Simulation summary

Mo<sub>2</sub>NaK<sub>3</sub>O<sub>8</sub> in C2/c, monoclinic was studied in DFT (r2SCAN), where its net magnetization equals 0.0 μB per atom.